Simulation summary

Formula & Space group & Case & Functional & Remark & Result \\
\hline
cycloocta-1,5-diene adlayer on Ir(111) & - & 1.61 nm² cell, cod: 1,5-cyclooctadiene & rev-vdW-DF2 & a forced packing, past saturation & Φ(θ = 3.7 nm⁻²) 4.35 eV; Δq$_{Bader}$ per adsorbate (mean, negative for electron gain) at 3.7 nm⁻² -0.15 e; Φ(θ = 4.3 nm⁻²) 4.37 eV; Δq$_{Bader}$ per adsorbate (mean, negative for electron gain) at 4.3 nm⁻² -0.17 e; Φ(θ = 5.0 nm⁻²) 4.08 eV; Δq$_{Bader}$ per adsorbate (mean, negative for electron gain) at 5.0 nm⁻² -0.19 e \\
gaseous V(SH)3 & - & name: tris(sulfanyl)vanadium & ωB97M-V//ωB97X-D3(BJ) & spin-contaminated & E(cation//cation) − E(cation//neutral) -0.45 eV \\
the gas-phase dissociative ionization e⁻ + WOCl4(PMe3) → WOCl3(PMe3)⁺ + Cl + 2 e⁻ & - & - & ωB97M-V//ωB97X-D3(BJ) & not checked against measurements & 0 K thermochemical limit for the reaction 9.57 eV \\
clean (111) facet of Cu & - & reaction [C2H5O]* + Hf(NEtMe)4 → NEtMe* + [C2H5O]Hf(NEtMe)3 (Hf(NEtMe)4 = tetrakis(ethylmethylamido)hafnium) at a full inhibitor layer of ethanol (bound by EtOH → C2H5O* + ½ H2; 4.7 per nm²), 1.48 nm² cell & rev-vdW-DF2//r2SCAN+rVV10 & not checked against measurements; from a constrained structure, not a true saddle & energy of the transition state with respect to the separated reactants 0.47 eV; activation barrier relative to the adsorbed state 1.11 eV \\
the reaction CHCC* → CCC* + H* on Al/Co-terminated CoAl(110) & - & - & optB88-vdW//rev-vdW-DF2 & not checked against measurements; the program warned about an electronic state & reaction energy with each species adsorbed separately -0.05 eV \\
gaseous CClBr2I⁻ & - & doublet, anion of: dibromochloroiodomethane & ωB97X-D3(BJ) & - & angle Cl-C-I 108 ° \\
a free-standing (100) film of 6 cation layers cut from monoclinic (P21/c) Hf0.5Zr0.5O2 & - & Hf and Zr in alternate planes, with 2 × (O replaced by NH) on each face per 27 Å² cell & one-shot HSE06 on r2SCAN+rVV10 orbitals and geometries & not checked against measurements & specific surface energy (mean of both faces, relative to the crystal and free NH3 and H2O at 0 K) 2.65 J/m2; excess energy over the bulk monoclinic (P21/c) polymorph and free NH$_{3}$ and H$_{2}$O molecules at 0 K 756.2 meV per cation; substitution energy relative to the clean slab, per O replaced by NH, with NH$_{3}$ as reactant and H$_{2}$O as by-product (negative if exothermic) 0.798 eV \\
amorphous phase of In-Ga-Zn-O with 5:1:6 cation stoichiometry & - & Zn atom (bonded to 3 O; to 4 O without the defect; 3.19 Å from the defect) at an O vacancy (charge +2; the missing O was bonded to 1 In, 1 Ga and 1 Zn; nearest metals Zn at 2.4 Å, Ga at 2.7 Å, In at 2.8 Å, Zn at 3.2 Å and Zn at 3.3 Å) & r²SCAN & not checked against measurements; a learned potential made the glass; without the cell's charged background, about 0.2 eV higher per unit of positive charge; with the core hole its sign may differ & Zn 1s binding energy shift without final-state effects, relative to the Zn average in the defect-free film 0.61 eV; initial-state chemical shift of the Zn 1s XPS binding energy from the same atom's defect-free value 0.18 eV \\
Sb-doped SiGe (F-43m, 6.25% of Si sites substituted, 1.5×10²¹ cm⁻³) & - & ordered alloy, periodic array of neutral dopants, at the undoped r2SCAN lattice, no spin-orbit coupling & TASK on r2SCAN geometries & not checked against measurements & ratio of doped to pristine band group velocity at the Fermi level, with supercell folding corrected for 1; Bloch character of the unfolded band at the Fermi energy 91 %; antimony admixture in the band at the Fermi energy 9.1 %; projection of the pristine host band onto the atom the dopant replaces, at the Fermi surface 3.0 % \\
the reaction Al(N(CH3)2)(Me-amd)* → Al(Me-amd)* + N(CH3)2* on Al/Rh-terminated RhAl(110) & - & Me-amd: N,N'-dimethylacetamidinate & rev-vdW-DF2 & this method puts whole depositions too far uphill & reaction energy with each species adsorbed separately 0.42 eV \\
H interstitial in amorphous In-Ga-Zn-O (In:Ga:Zn = 4:1:1) & - & 174-atom sample no. 5 & HSE06 (relaxed in HSE06) + transition-state theory with r2SCAN prefactors & a learned potential made the glass; the activation energy is too high, to judge by measurements & activation energy E$_{a}$ for diffusion of the defect with charge +1 between 100 and 400 °C 1.30 eV; log10 of the frequency factor D$_{0}$ for diffusion in cm²/s, charge +1, 100–400 °C -2.2 \\
α-cristobalite SiO2(101) with 4.9 single silanols per nm² & - & F atom (bonded to Hf; one of 4 alike) of intact adsorbed HfF4, coverage 0.61 per nm² & r2SCAN ΔSCF on r2SCAN+rVV10 geometries & its lab check passed, but had no case like this & F 1s binding energy (referenced to the vacuum level of the adsorbate-free surface, calibrated to one measured line) 690.95 eV \\
anatase O$_{2}$Ti & I4$_{1}$/amd & Ni replacing Ti (NiTi) & r²SCAN & - & closest nickel–oxygen distance, charge state +3 1.75 angstrom; Ni off-site displacement, q = +3 0.19 angstrom; closest nickel–oxygen distance, charge state +2 1.84 angstrom; Ni off-site displacement, q = +2 0.16 angstrom; closest nickel–oxygen distance, charge state -2 1.98 angstrom; Ni off-site displacement, q = -2 0.00 angstrom \\
Te vacancy in freestanding monolayer 2H-WTe$_{2}$ & - & - & r2SCAN+rVV10 & not checked against measurements & uncharged defect formation energy with solid tellurium as the reservoir 2.50 eV \\
missing O atom with S added, near the boundary of amorphous Al$_{2}$O$_{3}$ on amorphous In$_{3}$GaZn$_{2}$O$_{8}$ & - & 0.4 Å into the amorphous Al2O3 from interface 1 & TASK & one site in one model; the passivant doesn't stay bonded at the defect; its depth differs with its charge; the same calculation in HSE06 missed its lab check & ε(+4/+2) − E$_{VBM}$, a-In$_{3}$GaZn$_{2}$O$_{8}$ 0.29 eV \\
C & Fd-3m & F on C's site, net spin 2 μB at charge -1 and 1 μB at charge -2 & HSE & such values missed their lab check & relaxation energy in charge state -1, from the equilibrium geometry of charge state -2 0.11 eV; Huang–Rhys factor S for relaxation in charge state -1 from the geometry of charge state -2 1.9; effective mode energy in charge state -1, one-dimensional -1/-2 configuration coordinate 55 meV; relaxation energy in charge state -2, from the equilibrium geometry of charge state -1 0.12 eV; Huang–Rhys factor S for relaxation in charge state -2 from the geometry of charge state -1 2.0; effective mode energy in charge state -2, one-dimensional -1/-2 configuration coordinate 58 meV \\
amorphous phase of In-Ga-Zn-O with 1:3:6 cation stoichiometry & - & O atom (bonded to 1 In and 3 Zn; to 1 In and 2 Zn without the defect; 3.38 Å from the defect) at interstitial H (charge +1; as a hydroxyl; nearest metals Zn at 2.5 Å, Zn at 2.7 Å, In at 2.7 Å, Zn at 2.7 Å and Ga at 2.8 Å) & HSE06 on r2SCAN geometries & such values missed their lab check; a learned potential made the glass; includes a lasting rearrangement of the glass & ¹⁷O quadrupole coupling constant (C_Q) 2.31 MHz \\
cubic BAs & F-43m & interstitial Al, charge +1 & r²SCAN & rough, as its electronic state depends on the k-points & d(Al–B) to the closest B atom 2.10 angstrom; bond-stretching force constant k between Al and its nearest B neighbor 7.2 eV/Å²; 2nd to 4th shortest Al–B interatomic distance 2.12 angstrom; Al–B stretching force constant for the 2nd to 4th nearest B atoms 6.8 eV/Å²; shortest Al–As distance around Al (×6) 2.54 angstrom; radial force constant k$_{r}$ between Al and each of its 6 nearest As neighbours 5.5 eV/Å² \\
aqueous conversion of [Ti(OH)$_{4}$(H$_{2}$O)$_{2}$] and C$_{5}$H$_{2}$F$_{6}$O$_{2}$ into [Ti(C$_{5}$HF$_{6}$O$_{2}$)(OH)$_{3}$(H$_{2}$O)] with elimination of 2 H$_{2}$O & - & ligand, in any protonation state: hexafluoroacetylacetonate & ωB97M-V/C-PCM//B3LYP-D4 with no outer waters & not checked against measurements, and ωB97M-V/SMD's mean absolute error on binding constants is 8.1 log units & log K at 25 °C 11.3 \\
the gas-phase silylation RhCl3 + Si2H6 → Rh(SiH3)Cl2 + SiH3Cl & - & - & ωB97M-V//ωB97X-D3(BJ) & not checked against measurements; a ground state's spin is unsure & enthalpy change from reactants to products at 298 K -189.8 kJ mol⁻¹; ΔG$_{rxn}$ (100 °C, 1 bar) -196.2 kJ mol⁻¹; ΔG$_{rxn}$ (200 °C, 1 bar) -197.7 kJ mol⁻¹; ΔG$_{rxn}$ (300 °C, 1 bar) -199.0 kJ mol⁻¹; ΔG$_{rxn}$ (400 °C, 1 bar) -200.3 kJ mol⁻¹ \\
amorphous In-Ga-Zn oxide (In:Ga:Zn = 3:1:1) & - & O atom (bonded to 3 In and 1 Ga at 1.88 to 2.38 Å), defect-free, quenched sample 1 & HSE06 on r2SCAN geometries & such values missed their lab check; a learned potential made the glass & ¹⁷O quadrupole coupling constant (C_Q) -2.23 MHz \\
free pair of neutral lithium and tantalum atoms & - & lowest electronic state found & scalar-relativistic r2SCAN & - & E$_{HOMO}$ at R = 1.5 Å -4.44 eV; E$_{HOMO}$ at R = 1.6 Å -3.87 eV; E$_{HOMO}$ at R = 1.8 Å -3.84 eV; E$_{HOMO}$ at R = 2 Å -3.68 eV; E$_{HOMO}$ at R = 2.2 Å -3.48 eV \\
loss of one H atom from adsorbed SiH$_{4}$ to the Mo(110) surface, leaving SiH$_{3}$* and H*, at a N(CH$_{3}$)$_{2}$ precoverage of 4.5 per nm² & - & 1.12 nm² cell & r2SCAN+rVV10//rev-vdW-DF2 & the same calculation in rev-vdW-DF2 missed its lab check on clean surfaces' barriers; the layer rearranges into a higher form than its reference, and a lower one may exist; an adsorbed state may be short-lived; it may split as it lands & forward activation barrier from the adsorbed reactant 0.15 eV \\
the gas-phase dissociative electron attachment e⁻ + 4-CF3C6H4NH2 → C7H6F2N⁻ (SMILES Nc1ccc([C](F)F)cc1) + F & - & parent molecule: 4-(trifluoromethyl)aniline & ωB97M-V//ωB97X-D3(BJ) & not checked against measurements & 0 K thermochemical limit for the reaction 4.32 eV \\